HSE06 predicts that strontium substituting for radium (Sr_Ra) in PdRaO2 (Cmcm, No. 63) (25% Sr doping) has a unit-cell parameter a of 5.935 angstrom, a b of 9.094 angstrom, a c-axis length of 5.359 angstrom, a mean distance between the dopant and its 4 nearest neighbours of 2.569 angstrom and a relative change in volume per atom of -3.247 %.